| Formula | Space group | Method | net spin moment [μB per atom] |
|---|---|---|---|
| CsCdPuTe3 | Cmcm | r²SCAN+rVV10 | 0.83 |